DFT results

Compound	Space group	Case	Method	Lowest Γ-point phonon frequency excluding acoustic modes (imaginary reported as negative) [cm-1]
Sc₃SeTe₂	P-3m1	-3% uniaxial strain along [0001]	HSE06	99.43
Al₃As₅BGa	R3m	-	GFN1-xTB (tight binding)	29.54